Q: What does GGA-PBEsol give for tetragonal PdAsO<sub>4</sub> in I4<sub>1</sub>md?
A: The calculated band gap is 0.0 eV.

Task: estimate the HSE06 result for tetragonal YScCu in P4/nmm.
Answer: calculated band gap 0.0 eV

Q: What does MACE-MPA-0 (machine-learned potential) give for tetragonal Ba<sub>3</sub>Cu<sub>2</sub>O<sub>6</sub> in I4/mmm?
A: The lowest optical phonon at the zone centre (negative if imaginary) is 63.74 cm⁻¹.

Q: What does r2SCAN+rVV10 give for Cd substituting for Ti in tetragonal SrTiO3 in I4/mcm (1 in 8) (remark: doubtful: the moment doesn't fit the electron count, so bands are partly filled on this k-mesh)?
A: The net spin moment of the cell is 1.111 μB and the largest spin moment on one atom is 0.066 μB.